tetragonal ErLa2O4Cl (P4/mmm) was studied in PBEsol+U (remark: not the ground state; doubtful: the run may have ended in a false, metastable or unconverged electronic or spin state), where its average DOS within approximately ±0.2 eV of the Fermi level equals 0.669 states/eV per atom and its spin polarization near the Fermi level equals -100 %.